Simulation summary

Crystal  System  Functional  Shortest donor-H-to-acceptor distance in O-H···O hydrogen bonds from the surface [Å]  Maximum adsorption-induced P–Cl bond length change [Å]  Maximum adsorption-induced P–O bond length change [Å]
POCl3-adsorbed α-cristobalite SiO2 (101) surface, 4.9 single silanol groups/nm²  undissociated, 0.61 molecules/nm²  r²SCAN+rVV10  1.89  -0.019  0.016